## SrSiNb2O8 [C2/m]
DFT (PBEsol) results
static relative permittivity: 10.5

## monoclinic MgBeO2 [Cm, #8]
DFT (PBEsol) results
static relative permittivity: 9.3

## tetragonal Mg2CdZnO4 [P-4m2, #115], +1% uniaxial strain along [001], other dimensions held
DFT (PBEsol) results
remark: doubtful
static relative permittivity: 8.2

## rhombohedral Mg2BiSbO6 [R-3, #148]
DFT (PBEsol) results
static relative permittivity: 18.8

## monoclinic Si2Se3O [C2, #5]
r2SCAN meta-GGA results
static relative permittivity: 7.0

## monoclinic Ca2Zn2S3Se [Pm, #6]
DFT (PBEsol) results
static relative permittivity: 10.5

## tetragonal Y2VAsO8 [I-4m2, #119]
LDA+U results
static relative permittivity: 10.2

## trigonal K2SnH6 [P-3m1, #164]
r²SCAN+D3(BJ) results
static relative permittivity: 7.9